r2SCAN-D4//ωB97X-D3(BJ) gives the gas-phase dissociative ionization e⁻ + Si(OH)2(OEt) → Si(OH)2⁺ + OEt + 2 e⁻ (remark: not checked against measurements; a structure keeps a stray imaginary mode) a thermodynamic threshold (T = 0 K) of 11.70 eV.
r2SCAN-D4//ωB97X-D3(BJ) gives the gas-phase dissociative ionization e⁻ + Ru(C2Me2)(CO)4 → Ru(C2Me2)(CO)3 + CO⁺ + 2 e⁻ (C2Me2: 2-butyne) (remark: not checked against measurements) a thermodynamic threshold (T = 0 K) of 14.78 eV.
r2SCAN-D4//ωB97X-D3(BJ) gives the gas-phase dissociative electron attachment e⁻ + Zr(MeCp)2Me → Zr(MeCp)2⁻ + CH3 (remark: not checked against measurements) a thermodynamic threshold (T = 0 K) of 2.25 eV.
B2GP-PLYP-D3(BJ)//ωB97X-D3(BJ) gives the electron-induced loss of a singly charged chlorine cation from gas-phase NbFCl leaving neutral NbF and 2 free electrons (remark: not checked against measurements) a thermodynamic threshold (T = 0 K) of 18.10 eV.
PBE0-D3(BJ)//ωB97X-D3(BJ) predicts that dissociative electron attachment to gas-phase BHBr2 yielding BHBr⁻ + Br (remark: not checked against measurements) has a thermodynamic threshold (T = 0 K) of 3.65 eV.
r2SCAN-D4//ωB97X-D3(BJ) gives the Cl⁻ + SeO2Cl⁺ (rearranged) ion-pair channel of gas-phase SeO2Cl2 under electron impact (remark: not checked against measurements) a thermodynamic threshold (T = 0 K) of 8.26 eV.
B2GP-PLYP-D3(BJ)//ωB97X-D3(BJ) gives the gas-phase dissociative electron attachment e⁻ + Ga(hfac) → Ga + hfac⁻ (hfac: hexafluoroacetylacetonato) (remark: not checked against measurements) a thermodynamic threshold (T = 0 K) of 0.66 eV.
ωB97M-V//ωB97X-D3(BJ) gives the dipolar dissociation (DD) channel e⁻ + ZnHF → H⁻ + [ZnF]⁺ + e⁻ (gas phase) (remark: not checked against measurements) a thermodynamic threshold (T = 0 K) of 12.11 eV.